DFT results

compound & case & method & remark & reactive adsorption energy from the gas (negative if exothermic) [eV] \\
\hline
SiH2(NEt2)2 adsorbed on fluorinated rutile SnO2(110), with 4.7 terminal F and 4.7 bridging F per nm² & coverage 0.58 per nm², reacted: split into SiC8H21N2F (with F from the surface, unbound) and H (on Sn), 1 Si-H bond opened & RPBE-D3//r2SCAN+rVV10 & not checked against measurements; depends on the slab's thickness; other products may be lower & -2.41 \\
NO adsorbed on Si(100)-(2×1), with one NH2 and one H on each dimer, and every NH2 on the same side of the row & coverage 0.85 per nm², reacted: its N on 2 Si, inserted into a surface bond, and in the surface 1 Si-Si bond opened & r2SCAN+rVV10 & not checked against measurements; other products may be lower & -1.85 \\
SiH2Cl2 adsorbed on bare anatase TiO2(001) & coverage 0.78 per nm², reacted: split into SiH2Cl (on O and Ti) and Cl (on Ti), 1 Si-Cl bond opened & r2SCAN+rVV10 & not checked against measurements; the real surface's reconstruction is left out; the surface is metastable, as it has a lower form; other products may be lower & -2.68 \\
acetic acid adsorbed on fluorinated wurtzite ZnO(0001), with 5.6 bridging F per nm² & coverage 0.92 per nm², reacted: split into C2H3O2 (on Zn) and H (on F), 1 O-H bond opened & rev-vdW-DF2//r2SCAN+rVV10 & not checked against measurements; the slab has an unscreened polarization field; other products may be lower & -1.60 \\
O$_{2}$ on unpassivated TiC(100) & coverage 0.82 per nm², reacted: split into 2 × O (on C and Ti), 1 O-O bond opened & vdW-DF2 & the same calculation in r2SCAN+rVV10 missed its lab check; other products may be lower & -4.99 \\
CF$_{2}$ on clean Ni(100) & coverage 1.04 per nm², reacted: split into CF (on Ni) and F (on Ni), 1 C-F bond opened & rev-vdW-DF2 & the same calculation in r2SCAN+rVV10 missed its lab check; other products may be lower & -3.97 \\
acetic acid adsorbed on bare Ge(111), with adatoms and rest atoms (2×2) & coverage 0.60 per nm², reacted: 1 of its O on 1 Ge, 1 of its C on 1 Ge, inserted into a surface bond, and in the surface 1 Ge-Ge bond opened & HSE06-D3//r2SCAN+rVV10 & the same calculation in r2SCAN+rVV10 missed its lab check; other products may be lower & -0.50 \\
hexafluoroacetylacetone (enol) adsorbed on aminated monoclinic HfO2(001), with 3.8 bridging NH2 and 3.8 bridging OH per nm² & coverage 0.95 per nm², reacted: split into C5HO2F6 (on Hf) and H (on O), 1 O-H bond opened & r2SCAN+rVV10 & not checked against measurements; the surface is metastable, as it has a lower form; other products may be lower & -1.52 \\
Sn(NMe2)4 adsorbed on bare Cu(100) & coverage 0.99 per nm², reacted: split into SnC6H18N3 (on Cu) and C2H6N (on Cu), 1 Sn-N bond opened & vdW-DF2 & the same calculation in r2SCAN+rVV10 missed its lab check; other products may be lower & -2.25 \\
HBr adsorbed on bare amorphous Al2O3 & coverage 0.90 per nm², reacted: split into Br (on Al) and H (on O), 1 Br-H bond opened & r2SCAN+rVV10 & not checked against measurements; one small patch, and a learned potential made the glass; other products may be lower & -2.39 \\
acetic acid adsorbed on amorphous Ta2O5 with 4.7 OH per nm² & coverage 0.79 per nm², reacted: split into C2H3O2 (on Ta) and H (on O), 1 O-H bond opened & RPBE-D3//r2SCAN+rVV10 & not checked against measurements; one small patch, and a learned potential made the glass; the surface is metastable, as it has a lower form; other products may be lower & -1.28 \\
O3 adsorbed on bare RuO2(110) & coverage 0.85 per nm², reacted: split into O2 (on Ru) and O (on Ru), 1 O-O bond opened & r2SCAN+rVV10 & this method missed its lab check; the slab's magnetism is unchecked; the slab's magnetism is probably much exaggerated; other products may be lower & -4.09 \\
MoCl$_{5}$ on Ta-ended bare θ-TaN(0001) & coverage 1.12 per nm², reacted: split into MoCl2 (on Ta) and 3 × Cl (on Ta), 3 Mo-Cl bonds opened & vdW-DF2 & the same calculation in r2SCAN+rVV10 missed its lab check; the surface is metastable, as it has a lower form & -8.07 \\
MoO$_{2}$Cl$_{2}$ on bare WC(0001) (W termination) & coverage 1.14 per nm², reacted: split into MoCl (on W), 2 × O (on W) and Cl (on W), 2 Mo-O and 1 Mo-Cl bonds opened & vdW-DF2 & the same calculation in r2SCAN+rVV10 missed its lab check; other products may be lower & -4.77 \\
MoF$_{6}$ on unpassivated AlN(10$\bar{1}$0) & coverage 1.08 per nm², reacted: split into MoF4 (on Al and N) and 2 × F (on Al), 2 Mo-F bonds opened & rev-vdW-DF2//r2SCAN+rVV10 & not checked against measurements; other products may be lower & -6.70 \\
HCOOH on unpassivated GaN(10$\bar{1}$0) & coverage 1.01 per nm², reacted: split into CHO2 (on Ga) and H (on N), 1 O-H bond opened & rev-vdW-DF2//r2SCAN+rVV10 & not checked against measurements; other products may be lower & -2.92 \\
AlMe2(OiPr) adsorbed on bare Cu2O(111) & coverage 0.81 per nm², reacted: split into AlC4H10O (on Cu and O) and CH3 (on O), 1 Al-C bond opened & HSE06-D3//r2SCAN+rVV10 & not checked against measurements; counts from the monomer, though the vapour can be largely dimers; other products may be lower & -4.05 \\
SF6 adsorbed on bare hexagonal La2O3(0001) & coverage 0.83 per nm², reacted: split into SF4 (on La) and 2 × F (on La), 2 S-F bonds opened & r2SCAN+rVV10 & not checked against measurements; other products may be lower & -1.48 \\
BCl3 adsorbed on α-cristobalite SiO2(101) with 4.9 OCH3 per nm² & coverage 0.61 per nm², reacted: split into BCl2 (on O) and CH3Cl (with CH3 from the surface, unbound), 1 B-Cl bond opened & rev-vdW-DF2//r2SCAN+rVV10 & not checked against measurements; other products may be lower & -1.09 \\
Cl$_{2}$ on bare TiN(111) (Ti termination) & coverage 1.08 per nm², reacted: split into 2 × Cl (on Ti), 1 Cl-Cl bond opened & vdW-DF2 & the same calculation in r2SCAN+rVV10 missed its lab check & -7.56 \\
AsH$_{3}$ adsorbed on fluorinated bixbyite In$_{2}$O$_{3}$(111) with 3.4 bridging F per nm² & coverage 0.56 per nm², reacted: split into AsH2 (on O) and H (on O), 1 As-H bond opened & r2SCAN+rVV10 & not checked against measurements; electrons probably enter the slab's conduction band, so it's sensitive to the cell and method; other products may be lower & -0.57 \\
HCOOH adsorbed on hydroxylated β-Ga$_{2}$O$_{3}$(010) with 5.8 terminal OH and 5.8 bridging OH per nm² & coverage 0.73 per nm², reacted: split into CHO2 (on Ga) and H (on O), 1 O-H bond opened & HSE06-D3//r2SCAN+rVV10 & not checked against measurements; other products may be lower & -1.27 \\
NF$_{3}$ adsorbed on fluorinated bixbyite Y$_{2}$O$_{3}$(111) with 3.1 bridging F per nm² & coverage 0.52 per nm², reacted: split into NO (with O from the surface, on O and Y) and 3 × F (on Y), 3 F-N bonds opened & r2SCAN+rVV10 & not checked against measurements; other products may be lower & -7.04 \\
HBr on unpassivated GaSb(110) & coverage 0.63 per nm², reacted: split into Br (on Ga) and H (on Sb), 1 Br-H bond opened & rev-vdW-DF2//r2SCAN+rVV10 & the same calculation in r2SCAN+rVV10 missed its lab check; other products may be lower & -0.94 \\